According to r2SCAN+rVV10, the band of the bend of CH bonded to two C and Hf (mixed with the C-C stretch of CH bonded to two C and Hf; the 2nd highest in wavenumber of 7 such; 2 modes per cell) at the reacting site after the step O-H* + Hf(MeCp)2Me(OMe) → O-Hf(MeCp)Me(OMe)* + MeCpH on (101) surface of α-cristobalite SiO2 with 4.9 Q³ silanols/nm² (in-plane cell area of 1.6 nm²) (remark: such values missed their lab check in r2SCAN+rVV10; the product may have lower forms) has a harmonic freq. (intensity-weighted avg.) of 1262 cm^-1 and a harmonic frequency with H replaced by D of 1086 cm^-1.